DFT results

With LDA, we obtain for La2Lu4IrTe2 (Amm2) (remark: doubtful: it includes the strain energy of another functional's geometry) a mixing energy relative to La<sub>6</sub>IrTe<sub>2</sub> and Lu<sub>6</sub>IrTe<sub>2</sub> in the P-62m structure of 123.4 meV atom⁻¹.